First-principles data

BaFeSbO6 (space group No. 149), spins alternating (0001) planes by GGA-PBEsol -> maximum site-projected spin moment 2.260 Bohr magnetons, ΔE relative to the FM-initialized calculation -2.98 meV per Fe atom